Within r²SCAN, YGe$_{2}$ in Cmmm is found to have a bare Drude plasma energy of 4.98 eV, a minimum unscreened plasma energy over polarizations of 2.73 eV, a lowest plasmon energy ħω_pl of 15.69 eV, a −ε$_{1}$/ε$_{2}$ at 633 nm of 0.27, a solar-weighted absorptance of an optically thick sample of 42 % and a luminous transmittance of a 10 nm thick film of 32 %.